DFT results

crystal & case & theory & remark & ΔE(triplet → singlet) excluding zero-point energy [eV] \\
\hline
gaseous MoCpF & name: (cyclopentadienyl)fluoromolybdenum & PBE0-D3(BJ)//ωB97X-D3(BJ) & the singlet is spin-contaminated, so the true gap is probably about twice this & 0.20 \\
gaseous NiCl2(NHMe2) & name: dichloro(dimethylamine)nickel & PBE0-D3(BJ)//ωB97X-D3(BJ) & the singlet is spin-contaminated, so the true gap may differ much & 0.40 \\
gaseous ZrI⁺ & triplet, cation of: zirconium monoiodide & B2GP-PLYP-D3(BJ)//ωB97X-D3(BJ) & the singlet is spin-contaminated, so the true gap is probably about twice this & 0.20 \\
gaseous TaH2Cl2⁻ & triplet, anion of: dichlorodihydridotantalum & PBE0-D3(BJ)//ωB97X-D3(BJ) & the singlet is spin-contaminated, so the true gap is probably about twice this & 0.28 \\
gaseous PtF2 & name: platinum difluoride & PBE0-D3(BJ)//ωB97X-D3(BJ) & the singlet is spin-contaminated, so the true gap is probably about twice this & 0.35 \\
gaseous WF2(OH)⁻ & triplet, anion of: difluoro(hydroxo)tungsten & PBE0-D3(BJ)//ωB97X-D3(BJ) & the singlet is spin-contaminated, so the true gap is probably about twice this & 0.37 \\
gaseous RhMe & name: methylrhodium & B2GP-PLYP-D3(BJ)//ωB97X-D3(BJ) & the singlet is spin-contaminated, so the true gap may differ much; a ground state's spin is unsure & 0.23 \\
gaseous RhOBr & name: bromooxorhodium & r²SCAN-D4//ωB97X-D3(BJ) & the singlet is spin-contaminated, so the true gap is probably about twice this & 0.21 \\